First-principles data

compound & system & theory & remark & result \\
\hline
3-layer WSe$_2$ nanosheet with AbA BaB AbA interlayer registry & stacking written from the bottom layer up, anion sites capitalized & rev-vdW-DF2 & not checked against measurements & energy of the valence band top measured from the vacuum level above -5.142 eV; conduction band edge with respect to the vacuum level above the slab -4.001 eV \\
AbBcA BaCcB structure of bilayer α-In$_2$Se$_3$ with octahedral sides in and tetrahedral sides out & biaxial strain of -1%, stacking sequence read from the bottom up, capital letters denote anions & rev-vdW-DF2 & not checked against measurements; a layer's own planes slip at some shifts, so it may keep its form only by symmetry & energy of the valence band top measured from the vacuum level above -5.173 eV; conduction band edge with respect to the vacuum level above the slab -4.662 eV \\
bilayer 3R-MoS$_2$ with stacking sequence AbA-BcB from bottom to top & 2 GPa out-of-plane compression, bottom-to-top site notation, anions capitalized & HSE06 on r2SCAN+rVV10 geometries & not checked against measurements & valence band maximum at the Γ point with respect to the top-surface vacuum level -5.832 eV; fraction of the VBM state localized on layer 1 from the bottom 46 %; fraction of the VBM state localized on layer 2 from the bottom 54 %; E$_{CBM}$ at K w.r.t. the vacuum above the top surface -4.317 eV; fraction of the CBM state localized on layer 1 from the bottom 100 %; fraction of the CBM state localized on layer 2 from the bottom 0.00 % \\
two-dimensional NbOBr$_2$ monolayer with the NbOI$_2$-type lattice & at -2% strain along the metal-oxygen chain axis with the other axis held, relaxed from a polar start & DFT (r2SCAN) & not checked against measurements; it has no polar well & energy of the valence band top measured from the vacuum level above -5.988 eV; conduction band edge with respect to the vacuum level above the slab -4.990 eV \\
AbA/CaC/AcA/CaC-stacked 4-layer WS$_2$ & stacking written from the bottom layer up, anion sites capitalized & HSE06 on r2SCAN+rVV10 geometries & not checked against measurements & valence band maximum at the Γ point with respect to the top-surface vacuum level -5.555 eV; fraction of the VBM state localized on layer 1 from the bottom 14 %; fraction of the VBM state localized on layer 2 from the bottom 42 %; fraction of the VBM state localized on layer 3 from the bottom 36 %; fraction of the VBM state localized on layer 4 from the bottom 9 %; E$_{CBM}$(0.53 Γ→K) − E$_{vac}$ (top side) -3.814 eV \\
a parallel bilayer of H-MoTe2 in AbA BcB stacking & under a vertical pressure of 1 GPa, sites lettered from the bottom, anions in capitals & DFT (LDA) & not checked against measurements & energy of the valence band top measured from the vacuum level above -4.961 eV; conduction band edge with respect to the vacuum level above the slab -4.133 eV \\
monolayer MoSe$_2$ on monolayer WSe$_2$ at 0° twist with AbA BcB stacking & anion positions in capital letters, lowest plane first, strained to remove the lattice mismatch & HSE06 on r2SCAN+rVV10 geometries & not checked against measurements & valence band maximum at the Γ point with respect to the top-surface vacuum level -5.525 eV; fraction of the VBM state localized on layer 1 from the bottom 58 %; fraction of the VBM state localized on layer 2 from the bottom 42 %; E$_{CBM}$ at K w.r.t. the vacuum above the top surface -3.813 eV; fraction of the CBM state localized on layer 1 from the bottom 0.00 %; fraction of the CBM state localized on layer 2 from the bottom 100 % \\
two-layer vdW heterostructure stacked AbA CbC with MoSe$_2$ beneath WSSe (S-W-Se from the bottom) & anion positions in capital letters, lowest plane first, strained to remove the lattice mismatch & DFT (LDA) & not checked against measurements & energy of the valence band top measured from the vacuum level above -4.770 eV; conduction band edge with respect to the vacuum level above the slab -3.625 eV \\
AbbA BccB stacking configuration of a parallel InSe bilayer & stacking written from the bottom layer up, anion sites capitalized & r2SCAN+rVV10 & not checked against measurements & VBM relative to the vacuum level above (at 0.15 of the way from Γ to K) -5.942 eV; fraction of the VBM state localized on layer 1 from the bottom 50 %; fraction of the VBM state localized on layer 2 from the bottom 50 %; vacuum-aligned CBM at the Gamma point (top-side vacuum reference) -4.415 eV; fraction of the CBM state localized on layer 1 from the bottom 48 %; fraction of the CBM state localized on layer 2 from the bottom 52 % \\
a 5-layer stack of BN in Ab Ca Ac Ba Ab stacking & sites lettered from the bottom, anions in capitals & DFT (LDA) & not checked against measurements & energy of the valence band top measured from the vacuum level above -6.134 eV; conduction band edge with respect to the vacuum level above the slab -2.156 eV \\
a parallel bilayer of SnS2 on ZrS2 in AbC AbC stacking & sites lettered from the bottom, anions in capitals, strained to a common lattice & r2SCAN+rVV10 & not checked against measurements & valence band maximum at the Γ point with respect to the top-surface vacuum level -6.811 eV; fraction of the VBM state localized on layer 1 from the bottom 99 %; fraction of the VBM state localized on layer 2 from the bottom 1 %; M-point conduction-band minimum (CBM) measured from the upper-surface vacuum level -5.380 eV; fraction of the CBM state localized on layer 1 from the bottom 78 %; fraction of the CBM state localized on layer 2 from the bottom 22 % \\
stack of α-In2Se3-type Ga2Se3 (fourfold side down), α-In2Se3-type Ga2Se3 (fourfold side down) and α-In2Se3-type Ga2Se3 (fourfold side up) (bottom to top) in AbBcA BcCaB CbAaC stacking & stacking written from the bottom layer up, anion sites capitalized & rev-vdW-DF2 & not checked against measurements; rough, as the gap is nearly or fully closed & energy of the valence band top measured from the vacuum level above -4.999 eV; conduction band edge with respect to the vacuum level above the slab -4.952 eV \\
bilayer of GaSe-type Ga2SSe (Se-Ga-Ga-S from the bottom) on H-MoTe2 in AbA BaaB stacking & anion positions in capital letters, lowest plane first, strained to remove the lattice mismatch & rev-vdW-DF2 & not checked against measurements & energy of the valence band top measured from the vacuum level above -5.420 eV; conduction band edge with respect to the vacuum level above the slab -4.440 eV \\
antiparallel bilayer of CdI2-type PbCl2 on InSe in AbbA BaC stacking & anion positions in capital letters, lowest plane first, strained to remove the lattice mismatch & rev-vdW-DF2 & not checked against measurements & energy of the valence band top measured from the vacuum level above -6.020 eV; conduction band edge with respect to the vacuum level above the slab -4.787 eV \\
monolayer WSe$_2$ capped with one layer of H-MoSTe (inner Te, central Mo, outer S) in the AbA CbC arrangement & anion positions in capital letters, lowest plane first, strained to remove the lattice mismatch & optB86b-vdW & not checked against measurements & energy of the valence band top measured from the vacuum level above -6.127 eV; conduction band edge with respect to the vacuum level above the slab -5.117 eV \\
α-In$_2$Se$_3$-structured Ga$_2$S$_3$ single layer & relaxed from an initially polar configuration at a biaxial strain of -1%, lower cations in fourfold and upper cations in sixfold coordination & HSE06 on r2SCAN+rVV10 geometries & not checked against measurements & E$_{VBM}$ − E$_{vac}$(top) at 0.27 of the way from Γ to M -7.438 eV; M-point conduction-band minimum (CBM) measured from the upper-surface vacuum level -4.723 eV \\
2L HfSe$_2$ with antiparallel AbC-AcB stacking order & 8 GPa out-of-plane compression, bottom-to-top site notation, anions capitalized & rev-vdW-DF2 & not checked against measurements & energy of the valence band top measured from the vacuum level above -5.602 eV; conduction band edge with respect to the vacuum level above the slab -5.157 eV \\
an antiparallel bilayer of H-WTe2 on H-MoTe2 in AbA BaB stacking & sites lettered from the bottom, anions in capitals, strained to a common lattice & HSE06 on r2SCAN+rVV10 geometries & not checked against measurements & valence band maximum at the K point with respect to the top-surface vacuum level -4.992 eV; fraction of the VBM state localized on layer 1 from the bottom 9 %; fraction of the VBM state localized on layer 2 from the bottom 91 %; E$_{CBM}$ at K w.r.t. the vacuum above the top surface -3.669 eV; fraction of the CBM state localized on layer 1 from the bottom 100 %; fraction of the CBM state localized on layer 2 from the bottom 0.00 % \\
a stack of MoS2, WS2 and MoS2 (bottom to top) in AbA BcB CbC stacking & sites lettered from the bottom, anions in capitals, strained to a common lattice & DFT (LDA) & not checked against measurements & energy of the valence band top measured from the vacuum level above -5.448 eV; conduction band edge with respect to the vacuum level above the slab -4.481 eV \\
AbbA BccB stacking configuration of a parallel GaSe bilayer & stacking written from the bottom layer up, anion sites capitalized & r2SCAN+rVV10 & not checked against measurements & VBM relative to the vacuum level above (at 0.14 of the way from Γ to K) -5.740 eV; fraction of the VBM state localized on layer 1 from the bottom 49 %; fraction of the VBM state localized on layer 2 from the bottom 51 %; vacuum-aligned CBM at the Gamma point (top-side vacuum reference) -3.692 eV; fraction of the CBM state localized on layer 1 from the bottom 51 %; fraction of the CBM state localized on layer 2 from the bottom 49 % \\
two-dimensional GeSe monolayer with the SnS-type lattice & +4% strain in the AC direction, ZZ lattice constant fixed, relaxed from a polar geometry & PBEsol with spin-orbit coupling & not checked against measurements & valence band maximum relative to the vacuum above (at 0.79 of the way from Γ to X) -4.521 eV; E$_{CBM}$(0.80 Γ→Y) − E$_{vac}$ (top side) -3.538 eV \\
bilayer of WSSe (Se-W-S from the bottom) on MoSSe (S-Mo-Se from the bottom) in AbA CbC stacking & anion positions in capital letters, lowest plane first, strained to remove the lattice mismatch & rev-vdW-DF2 & not checked against measurements & energy of the valence band top measured from the vacuum level above -5.979 eV; conduction band edge with respect to the vacuum level above the slab -4.600 eV \\
3-layer MoSe$_2$ with AbA BcB AbA stacking & stacking written from the bottom layer up, anion sites capitalized & HSE06 on r2SCAN+rVV10 geometries & not checked against measurements & valence band maximum at the Γ point with respect to the top-surface vacuum level -5.450 eV; fraction of the VBM state localized on layer 1 from the bottom 20 %; fraction of the VBM state localized on layer 2 from the bottom 61 %; fraction of the VBM state localized on layer 3 from the bottom 20 %; E$_{CBM}$(0.56 Γ→K) − E$_{vac}$ (top side) -3.825 eV; fraction of the CBM state localized on layer 1 from the bottom 28 % \\